When ordered Ga0.5Al0.5N (#166) (4 GPa) is calculated with PBEsol, the mean atomic volume is 8.7 Å3/atom.
We ran r2SCAN on La2S2Te (#164) and found that its mean atomic volume is 30.5 Å3/atom.